First-principles data

DFT-PBE gives CsH2AsO4 [P21/m] a ΔE_f of -1.37 eV per atom. PET-MAD-S 1.6+D3(BJ) (machine-learned potential) gives Mo4Se5Te3 [P3m1] a ΔE_f of -0.56 eV per atom. DFT (LDA) gives Mo₂SSe₃ [P3m1] (remark: doubtful: it includes the strain energy of another functional's geometry) a ΔE_f of -0.57 eV per atom. SevenNet-l3i5 (machine-learned potential) gives Ga₅AlP₆ [P3m1] a ΔE_f of -0.45 eV per atom.